Simulation summary

1. Zr₃FeCo₂Ga₃ (P-62m): DFT (PBEsol) density 8.011 g/cm³, mean distance to the nearest neighbour 2.559 Å, lattice constant a 6.907 Å, lattice constant c 3.294 Å, mean distance from Co to its 6 nearest neighbours 2.621 Å, mean distance from Fe to its 6 nearest neighbours 2.467 Å